First-principles data

Compound, Symmetry, Case, Functional, Remark, Result
cubic Al-Sc compound Al3Sc, Pm-3m, Sc-site Ga, DFT (r2SCAN), -, "q_Bader(Ga) -0.54 e; Ga site moment, m(Ga) 0.0 μB; relaxation volume 1.2 Å3; shortest gallium-aluminum distance 2.84 Å"
cyclo[CCHCHCHCH]* + * → cyclo[CCCHCHCH]* + H* over Rh(211), -, -, rev-vdW-DF2, not checked against measurements, reaction energy for separately adsorbed reactants and products 0.24 eV
"(In, Ta):HfO2, antipolar orthorhombic Pbca, In/(all cations) = 3.12%, Ta/(all cations) = 3.12%", -, "stress-free, Hf30InTaO64 SQS supercell, one configuration", r2SCAN+rVV10, not checked against measurements, shortest cell edge in the pseudocubic setting 4.990 Å; intermediate edge length of the pseudocubic cell 5.048 Å; long-axis lattice parameter of the pseudocubic cell 5.218 Å
zinc oxide ZnO, -, "Zn-site Ge, charge state +2, free-carrier scattering neglected, defect concentration 1 × 10²⁰ cm⁻³, directionally averaged", PBEsol (partly with r2SCAN force constants) + T-matrix and Boltzmann transport, the same calculation in r2SCAN missed its lab check on dopants that give free carriers; the defect's scattering is probably a little low, lattice thermal conductivity at room temperature with a boundary scattering length of 20 nm 8.87 W m⁻¹ K⁻¹; lattice thermal conductivity at room temperature with a boundary scattering length of 100 nm 16.6 W m⁻¹ K⁻¹; lattice thermal conductivity at room temperature with a boundary scattering length of 1000 nm 26.9 W m⁻¹ K⁻¹
orthorhombic Lu-Os compound Lu3Os, Pnma, "after r2SCAN structural relaxation, unit cell with c < a < b", r2SCAN + SOC, -, "ρλ along the a axis at constant λ 43.7 ×10⁻¹⁶ Ω m²; ρλ along the b axis at constant λ 35.0 ×10⁻¹⁶ Ω m²; resistivity–mean free path product for transport along c, constant-λ approximation 40.5 ×10⁻¹⁶ Ω m²; resistivity-mean free path product ρλ in the constant-λ approximation (from the orientationally averaged conductivity) 39.4 ×10⁻¹⁶ Ω m²"
gaseous Si(NMe2)3(NEtMe), -, name: tris(dimethylamino)(ethylmethylamino)silane, ωB97M-V//ωB97X-D3(BJ), -, N 2p contribution to the orbital from which the electron is removed in vertical ionisation 77 %; H 1s contribution to the orbital from which the electron is removed in vertical ionisation 16 %; C 2p contribution to the orbital from which the electron is removed in vertical ionisation 5 %; root-mean-square radius of the orbital emptied on vertical ionisation 2.4 Å
clean W(110) surface, -, "Si atom (in C5H16NSi2; bonded to N and 2 C, and to 2 W of the surface) of reacted SiMe3(NHSiMe3) (split into C5H16NSi2 (on W) and CH3 (on W)), areal coverage of 0.88 per square nanometer", PBEsol ΔSCF on r2SCAN+rVV10 geometries, not checked against measurements; other products may be lower, "core-level Si 2p3/2 binding-energy shift (relative to Si bonded to N and 3 C in gaseous SiMe3(NHSiMe3), after adding the adsorbate-free surface's work function) -0.66 eV"
amorphous Al2O3 with 7.2 OH/nm², -, "reaction PhPO3H2 → C6H6O3P* + H* (by O-H scission; PhPO3H2 = phenylphosphonic acid), surface cell area 1.11 nm², p = 10 Pa", transition-state theory on optB88-vdW//r2SCAN+rVV10, r2SCAN+rVV10 missed its lab check on sticking probabilities; a lower path may exist; includes a surface proton's move; one patch of a glass that a learned potential made; other bonds change too; the slab has a lower form; with estimated vibrations, log10 of the rate constant from the adsorbed state in s⁻¹ at 250 °C 5.6